According to harmonic transition-state theory on RPBE//rev-vdW-DF2, the reaction MoCp(CO)2(NO)* + O* → MoCp(CO)(NO)* + CO2* on Mo(111) (remark: a much lower path may exist; the path's real top is probably higher; only an estimate, as no saddle converged) has a log10 of the backward rate constant in s⁻¹ (300 °C, per site at unit coverages) of -13.6.
According to r2SCAN on HSE06 geometries, the aluminum–lithium complex (Al_Si–Liᵢ) in α-quartz O₂Si (charge -1, spin 1/2, about C1 symmetry, nucleus: O with 2 Si at 1.66 to 1.73 Å and 1 Li at 1.83 Å, 1.73 Å from the atom with the most spin) (remark: this charge is never the stable one; the sign means little, as η is near 1) has a quadrupole coupling eQVzz/h of ¹⁷O of 2.88 MHz.
At the harmonic transition-state theory on optB88-vdW//rev-vdW-DF2 level, the reaction SiCl2CH3* → SiClCH3* + Cl* on Mo/Si-terminated tetragonal MoSi2(110) (remark: the same calculation in rev-vdW-DF2 missed its lab check on barriers) shows a log10 of the forward rate constant in s⁻¹ (200 °C) of 12.6, a log10 of the forward rate constant in s⁻¹ (300 °C) of 12.7, a log10 of the forward rate constant in s⁻¹ (400 °C) of 12.8 and a log10 of the backward rate constant in s⁻¹ (300 °C, per site at unit coverages) of 10.4.
According to LAK on r2SCAN geometries, an O atom (bonded to 3 In and 1 Zn at 2.10 to 2.19 Å) in amorphous In-Zn mixed oxide with a molar In-to-Zn ratio of 2:1 (quenched sample no. 3, free of defects) (remark: such values missed their lab check; a learned potential made the glass) has a quadrupole coupling C_Q of ¹⁷O of 3.16 MHz.
At the RPBE//r2SCAN+rVV10 level, the reaction Zr(NMe2)2* + F* + Ga(NMe2)3(g) → Zr(NMe2)3* + GaF(NMe2)2(g) at a top Zr atom (originally bonded to 6 F) on amorphous ZrF₄ (surface area of 1.39 nm² per cell) (remark: not checked against measurements; a state may be metastable; one site of one small amorphous model) shows a reaction energy of the ligand's uptake of 0.41 eV.
According to PBEsol, adsorbed atomic F on the (110) surface of AlNi [Pm3̄m, cubic] (unreconstructed vicinal (5 4 1̄) surface, steps along [11̄1], terrace width 10.5 Å, one F per 9.9 Å of step length, F at a step site, bound to 1 step-edge Al) has a height above the unrelaxed step edge of 1.23 Å, an offset from the unrelaxed step edge towards the lower terrace (the lower of its 2 distinct values) of 0.59 Å, an offset from the unrelaxed step edge towards the lower terrace (the higher of its 2 distinct values) of 0.62 Å and a shortest F-Al distance of 1.73 Å.
At the LC-ωPBE-D3(BJ)/SMD//B3LYP-D4 level, the Ga-N bond-breaking step in wet etching of GaN (modeled by the GaCl₂(H₂O)-NHGa(OH)₂(H₂O) cluster) by liquid water (pure-water hydrolysis, 3 explicit water molecules added) (remark: this method missed its lab check; the change with temperature is unreliable; the metal has fewer neighbors than in many solids, so may react far more easily than its film; the metal may hold too few waters; ωB97M-V's barriers on metals are below measured ones; forms with a further bridge, which can be much lower, were left out) shows a log10 of the Eyring rate per bond in s⁻¹ (80 °C, in pure water) of 2.8 and a log10 of the Eyring rate per bond in s⁻¹ (160 °C, in pure water) of 3.0.
According to LAK on r2SCAN geometries, an O atom (bonded to 4 In; 2.89 Å from the defect) at interstitial H (charge -1; as a hydroxyl; nearest metals In at 2.4 Å, Ga at 2.4 Å, In at 2.6 Å, In at 2.6 Å and In at 3.1 Å) in amorphous In-Ga oxide (In:Ga = 2:1) (remark: such values missed their lab check; a learned potential made the glass; metals trap two of the electrons, and in HSE06 such forms are almost never as stable as charge +1; includes a lasting rearrangement of the glass; the sign means little, as η is near 1) has a quadrupole coupling C_Q of ¹⁷O of 2.73 MHz.
According to HSE06 ΔSCF on r2SCAN+rVV10 geometries, a Si atom (in SiH3; bonded to 3 H, and to O of the surface) of the adsorbed product of the step O-H* + SiH3(NiPr2) → O-SiH3* + HNiPr2 on hydroxylated h-La₂O₃(0001) with 10.0 OH nm⁻² (adsorption density 0.83 nm⁻²) (remark: its lab check passed, but had no case like this; one of several forms of this termination; the surface is metastable, as it has a lower form; the product may have lower forms; a little less sure, as it converged slowly) has a core-level Si 2p3/2 binding energy (from the vacuum level of the adsorbate-free surface, calibrated to one measured line) of 105.18 eV.
According to r2SCAN, a vacancy of Si next to interstitial H in zinc-blende SiGe [F-43m] (an ordered alloy, net spin 2 μB at charge -1 and 1 μB at charge -2) (remark: the spin is unsure) has a mass-weighted displacement ΔQ between the charge states (-1/-2) of 2.27 amu^½ Å and a largest displacement of an atom between the charge states (-1/-2) of 0.12 Å.
At the r2SCAN+rVV10 level, the reaction Si-O + H2 → Si-H + H-O of one molecule with one Si-O bond in a-Si₄O₅N₂ (min. found across such bonds) (remark: this method missed its lab check on reaction energies; a learned potential made the glass) shows a reaction energy (from the free gas and the empty glass, negative if favourable) of -0.19 eV.
According to transition-state theory on PBEsol with r2SCAN+rVV10's prefactor, a single Ir adatom at an Al-substituted B-type step of Ir(111), with every second edge atom replaced by Al (remark: the same calculation in r2SCAN+rVV10 missed its lab check on barriers; the adatom is metastable, as it's lower once it enters or rearranges the surface; the added element's arrangement is assumed; the prefactor is assumed, and may be tenfold off; only a scale, as the barrier is under 3 kT) has a rate per path of descending the step by exchange (400 °C) of 1.5e+11 s⁻¹.